Calculated properties

When Ir substituting for Os in OsAgS3 (R3c) (1 in 6) is calculated with PBE, the substitution energy is -0.41 eV. When Si replacing N (Si_N) (site 1 of 4) in trigonal ordered Ga0.75Al0.25N (P3m1, No. 156) (substituted fraction x = 1/16) is calculated with LDA, the substitution energy is 7.85 eV.